Computed values

Calculations on Mn2Fe4MgZnN2 (space group I4/mmm) with DFT-HSE06 yield a computed band gap of 0.00 eV.

Calculations on a Sn atom occupying a Ga lattice site (Sn_Ga) (site 1 of 4) in In4Ga4SSe7 (space group Cm) (1 out of 8) with r2SCAN+D3(BJ) (remark: doubtful) yield a net spin magnetisation per cell of 0.222 μB and a highest spin moment of any atom of 0.031 μB.

With DFT-HSE06, we obtain for the Pb2SnS2Te(10-10) surface (space group P-3m1) (3.7 Å thick) (remark: doubtful: the cell's symmetry or starting geometry may have kept it from a lower structure) an ionization potential (IP) of 4.18 eV.

Calculations on the CaCu2Al2(100) surface (space group I4/mmm) (4.1 Å thick) with DFT-r2SCAN (remark: doubtful) yield a D(E) averaged from about 0.2 eV below to about 0.2 eV above EF of 0.585 states/eV per atom.

Calculations on Ce2Br5 (space group P2_1/m) with DFT-r2SCAN yield a highest spin moment of any atom of 1.324 μB.

With CHGNet 0.3.0 (machine-learned potential), we obtain for the LuTlS2(11-20) surface (space group R-3m) (5.8 Å thick) a surface energy of 0.50 J/m^2.

With DFT-r2SCAN, we obtain for Al8AsP3Sb4 (space group C2) a harmonic mean of the directional hole effective masses of 0.311 m_0 and a ΔH_mix relative to Al2AsSb (I-42d) and Al2PSb (I-42d) of 1.337 meV atom⁻¹.

Calculations on the NiCu2Si(100) surface (space group I-4m2) (9.0 Å thick) with DFT-HSE06 (remark: doubtful: it includes the strain energy of another functional's geometry) yield a surface energy of 1.47 J/m^2.

With DFT (LDA), we obtain for a neutral missing Ga atom (V_Ga) in SrAg3Ga (space group I4mm) (periodic cell with 25 atoms) a D(E) averaged from about 0.4 eV below to about 0.4 eV above EF of 0.398 states/eV per atom.

Calculations on a Sb atom occupying a Si lattice site (Sb_Si) in Nb2MnSi2 (space group P4/mbm) (1 out of 12) with DFT-r2SCAN (remark: not the ground state) yield a lattice constant a of 6.554 Å, a lattice parameter c of 3.588 Å, a ⟨d⟩ from the doped site to its 9 NNs of 2.705 Å and a relative change in mean atomic volume of 2.586 %.

With DFT-PBEsol, we obtain for CrIrPt2 (space group P4/mmm) a D(E) averaged from about 0.4 eV below to about 0.4 eV above EF of 1.014 states/eV per atom, a spin polarisation in the vicinity of the Fermi level of 51.72 % and a highest spin moment of any atom of 2.382 μB.

Calculations on the WAg(100) surface (space group Cmme) (4.7 Å thick) with DFT-r2SCAN yield an E_vac − EF of 4.23 eV.

Calculations on a Re atom occupying a W lattice site (Re_W) in wolframite-type MgWO4 (space group P2/c) (1 out of 4) with DFT-PBEsol yield a net spin magnetisation per cell of 1 μB.

Calculations on Ga2S2Te (space group I41md) with DFT-PBEsol yield an incompressibility of 28 GPa.

With DFT-r2SCAN, we obtain for C substituting for N (site 2 of 3) in ScIn5N6 (space group P31m) (1 in 18) a net spin magnetisation per cell of 1 μB and a highest spin moment of any atom of 0.370 μB.

Calculations on BaSrRu2O6 (space group Imm2) with OFR2 yield an E_form of -1.93 eV per atom.

Calculations on NiGaO3 (space group R-3) with DFT-HSE06 (remark: doubtful: it includes the strain energy of another functional's geometry) yield an E_form of -1.37 eV per atom.

With HISS, we obtain for the K2AuCoO4(010) surface (space group Amm2) (6.6 Å thick) a highest spin moment of any atom of 1.779 μB.

With HSE12s, we obtain for the (101) surface of TiW2 (space group I4/mmm) (11.9 Å film) a computed band gap of 0.00 eV.

With DFT-PBEsol, we obtain for Y3Au5 (space group P-62m) a D(E) averaged from about 0.2 eV below to about 0.2 eV above EF of 0.602 states/eV per atom, a modulus of rigidity (Hill average) of 36.27 GPa, a VRH Young's modulus of 97.59 GPa, an elastic constant C11 of 163.5 GPa, an elastic constant C12 of 91.04 GPa and an elastic constant C13 of 78.78 GPa.

With DFT-r2SCAN, we obtain for MgHgGa2Al2S6Se2 (space group P1) (remark: doubtful) a harmonic mean of the directional hole effective masses of 0.572 m_0.

Calculations on a Zn atom occupying a Mn lattice site (Zn_Mn) in θ-MnN (1 out of 16) with DFT-PBEsol yield a ΔE_sub of 1.32 eV.

With DFT-HSE06, we obtain for MnCo4 (space group I4/m) (remark: doubtful: it includes the strain energy of another functional's geometry) an E_form of -0.14 eV per atom.

With DFT-PBEsol, we obtain for the (11-20) surface of CoNiAl6 (space group R3m) (4.1 Å film) a surface energy of 1.39 J/m^2.

With optPBE-vdW, we obtain for the (010) surface of PuOsB4 (space group Cmmm) (9.4 Å film) (remark: not the ground state) an E_vac − EF of 3.38 eV.

Calculations on Hf3Rh2NiGa3 (space group P-62m) with PET-OMat-S (machine-learned potential) yield an incompressibility of 146 GPa.

Calculations on Li2BaSrBi2 (space group P-3m1) with DFT (LDA) yield a computed direct gap Eg,dir of 0.594 eV.

Calculations on the CsCl2(010) surface (space group C2/m) (11.8 Å thick) with DFT-PBEsol yield a computed direct gap Eg,dir of 1.666 eV.

Calculations on a neutral missing Sn atom (V_Sn) in Ba3Zn2Sn2 (space group C2/m) (28-atom supercell, elemental reference states) with DFT-HSE06 (remark: doubtful: it includes the strain energy of another functional's geometry) yield a formation enthalpy of 1.67 eV.

Calculations on Ga substituting for Al in Pt7Al (space group Fm-3m) (1 in 4) with DFT-HSE06 yield a ΔE_sub of 0.88 eV.

With r2SCAN+rVV10, we obtain for a neutral missing Te atom (V_Te) (site 2 of 6) in TiMoSeTe3 (space group P3m1) (36-atom supercell, elemental reference states) (remark: doubtful: the cell, or its vacuum, may be too small for this result) a formation enthalpy of 0.28 eV.

With HISS+SOC, we obtain for the double perovskite Sr2YSbO6(010) surface (5.9 Å thick) a computed band gap of 4.50 eV.